First-principles data

ωB97M-V/SMD//B3LYP-D4 gives the aqueous cleavage of the Cd-Se bond of Cd(OH)(H2O)2-SeH (a cluster model of CdSe) by HBr (3 further explicit waters, etchant at 1 mol/L, its parts already together, a path on which the metal first binds the new group) (remark: this method missed its lab check; the change with temperature is unreliable; the metal has fewer neighbors than in many solids, so may react far more easily than its film; the metal may hold too few waters; ωB97M-V's barriers on metals are below measured ones) a Gibbs energy barrier at 80 °C (largest rise from the reactants or any minimum reached first) of 48.4 kJ/mol and a log10 of the Eyring rate per bond in s⁻¹ (80 °C, 1 mol/L of preassociated etchant) of 5.7.
optB86b-vdW on r2SCAN geometries predicts that Nb vacancy diffusion in NbSi<sub>2</sub> (P6<sub>2</sub>22) (matrix self-diffusion) (remark: not checked against measurements; an upper bound; activation energies built on it missed their lab check) has a migration barrier (along [001]) of 4.57 eV and a upper bound on the migration barrier (in all three dimensions) of 4.81 eV.
B3LYP-D4/C-PCM predicts that the oxidation of the Si–Ge linkage in the SiGe model compound Si(GeH<sub>3</sub>)(SiH<sub>3</sub>)(OH)–GeH<sub>3</sub> with AcOOH in H2O (3 additional explicit water molecules, 1 M etchant, stepwise oxidation) (remark: this method missed its lab check; ωB97M-V's barriers for Ge and SiGe are far above those from measured etch rates) has a Gibbs energy rise at 25 °C (between the two points that set ωB97M-V's barrier) of 77.9 kJ/mol.
LDA on r2SCAN+rVV10 geometries predicts that WZ AlN(0001) between (0001)-oriented ruthenium plates with no voltage across them (8 cation planes thick, hcp Ru strained to fit the film, abrupt single-domain model, with 1/3 H added for each outermost cation at its top interface) (remark: not checked against measurements; sensitive to the k-mesh; such voltages were far off in lab checks, mostly with the wrong sign) has a built-in voltage (top electron barrier minus bottom, at zero displacement field) of -0.01 V.
DFT-PBEsol gives Ti substituting for Ru at the coincidence interface of RuAl(110) with Si-terminated 3C-SiC(111) (one solute atom per 1.64 nm², matched at 13:20 surface cells, rotated by 16.1°, SiC strained by 0.8% and -1.3%) (remark: not checked against measurements; an idealized interface, with no sites tried inside the SiC) a segregation energy from a substitutional site in bulk RuAl (negative if bound) (most stable site) of -0.56 eV.
DFT-PBEsol predicts that Au solute substituting for Pt at the 60° dislocation with Burgers vector 1/2⟨110⟩ in Pt (Fm-3m) (dislocation with b = 1/2⟨110⟩ lying along ⟨110⟩ in the (111) slip plane, defect–image distance 8.3 Å along the line) has a distance from Au to its nearest atom (in the bulk) of 2.78 Å and a Löwdin charge of Au (in the bulk) of 0.43 e.
HISS predicts that a V_O + NH complex near the a-HfO<sub>2</sub>/a-In<sub>2</sub>O<sub>3</sub> interface (within non-crystalline HfO<sub>2</sub>, 5.4 Å from interface no. 1) (remark: one site in one model; a metastable level in HSE06; the passivant doesn't stay bonded at the defect; the defect moves or rebonds away from this site; a nearby site is lower; a lower state of another sort isn't counted; includes a wider rearrangement of the stack; its depth differs with its charge; the same calculation in HSE06 missed its lab check) has a transition level above valence band of amorphous In2O3 (+3/+2) of 1.90 eV.
r2SCAN+rVV10//rev-vdW-DF2 gives Ru(C<sub>6</sub>H<sub>6</sub>)(chd)* → Ru(cyclo[CCHCHCHCHCH])(chd)* + H* on the Ru(0001) surface carrying 7.5 adsorbed CO per nm² (1.59 nm² cell, chd: 1,3-cyclohexadiene) (remark: the same calculation in rev-vdW-DF2 missed its lab check on clean surfaces' barriers; any barrier to entering the layer is left out) an energy of the transition state relative to the gas-phase reactant of -1.17 eV.